Computed values

rev-vdW-DF2 predicts that SiH3 adsorbed on Si-terminated CoSi2(111) precovered with 3.4 acac per nm² (1.49 nm² cell, acac: acetylacetonate) (remark: the surface itself rearranges; the layer rearranges into a higher form than its reference, and a lower one may exist; the layer has a lower arrangement that the search missed) has a shortest bond between an Si atom of the adsorbate and an Si atom of the surface of 2.28 Å, a nearest-neighbour Si_ads–Co_surf distance of 2.35 Å, a nearest-neighbour H_ads–Co_surf distance of 1.57 Å and a largest Si-H bond length inside the adsorbate of 1.74 Å.